DFT results

- silicon (100)-(2×1) with a single fluorine on each dimer atom, etch step (*Ge)2SiF2 + HF(g) → (*Ge)SiF3 + *GeH (HF breaking the Si-Ge back bond; once the site has reacted with 1 F2; Ge in place of three of the site's Si neighbours), cell area 1.18 nm²: RPBE//r2SCAN+rVV10 (remark: r2SCAN+rVV10 missed its lab check on barriers) activation barrier (from the adsorbed state) 1.22 eV, transition-state energy (relative to the separated reactants) 1.30 eV, reverse barrier 1.87 eV, overall barrier (largest rise from any state to a later one) 1.30 eV